Simulation summary

| Crystal | System | Method | Stress along the loading direction at 18% strain [GPa] | Stress along the loading direction at 21% strain [GPa] | Stress along the loading direction at 24% strain [GPa] | Stress along the loading direction at 27% strain [GPa] | Stress along the loading direction at 30% strain [GPa] | Stress along the loading direction at 33% strain [GPa] |
|---|---|---|---|---|---|---|---|---|
| perfect-lattice fcc Cu | strained in tension perpendicular to (1̄1̄5) at 0 K, lateral lattice vectors frozen, shear not allowed, minimal cell and hence no slip, tensile stress > 0 | RPBE | 16.6 | 17.5 | 18.1 | 18.5 | 18.7 | 18.7 |